Simulation summary

At the transition-state theory on r2SCAN+rVV10 level, MoF6 adsorbed on a full inhibitor layer of ethanol (bound by EtOH + OH* → C2H5O* + H2O; 3.4 per nm²), less one molecule per cell, on a-SiO2 (4.1 OH/nm²) (1.45 nm² surface unit cell, gas-phase pressure of 10 Pa) (remark: not checked against measurements; one patch of a glass that a learned potential made; the slab has a lower form; with estimated vibrations) shows a lg θeq for molecular adsorption at 400 °C, with no reactions considered of -9.6. According to transition-state theory on rev-vdW-DF2//r2SCAN+rVV10, MoO2Cl2 adsorbed on a full inhibitor layer of pyridine (bound by pyridine → C5H4N* + ½ H2; 4.7 per nm²) on W(110) (clean surface) (1.48 nm² surface unit cell, gas-phase pressure of 10 Pa) (remark: not checked against measurements; it binds more strongly between the inhibitors; the adsorbed precursor is ionized, so this holds only at about one per cell; with estimated vibrations) has a lg θeq for molecular adsorption at 400 °C, with no reactions considered of -7.2. At the transition-state theory on r2SCAN+rVV10 level, tricarbonyl(trimethylenemethane)ruthenium adsorbed on a full inhibitor layer of HCOOH (bound by HCOOH → CHO2* + ½ H2; 7.6 per nm²) on Ru(0001) (clean surface) (1.57 nm² surface unit cell, gas-phase pressure of 10 Pa) (remark: not checked against measurements; with estimated vibrations) shows a lg θeq for molecular adsorption at 250 °C, with no reactions considered of -8.6. According to transition-state theory on HSE06-D3(BJ)//r2SCAN+rVV10, MoCl5 adsorbed on a full inhibitor layer of acetic acid (bound by AcOH + NH2* → C2H3O2* + NH3; 4.3 per nm²) on a-Si3N4 slab terminated by NH2 (4.3 nm⁻²) and NH (4.3 nm⁻²) (1.16 nm² surface unit cell, gas-phase pressure of 10 Pa) (remark: not checked against measurements; one patch of a glass that a learned potential made; the slab has a lower form; with estimated vibrations) has a lg θeq for molecular adsorption at 400 °C, with no reactions considered of -8.8.